Computed values

compound, symmetry, functional, net moment [μB/atom]
NiCs3O3, No. 38, PBE0, 0.00
Mg3NF3, No. 221, r2SCAN+rVV10, 0.00